the study of adsorption in HSE06 (starting from r2SCAN's structures) predicts that monoclinic CuZn<sub>2</sub>AlS<sub>4</sub> (010) (Pc) has a HSE06 adsorption energy of CO of -0.50 eV.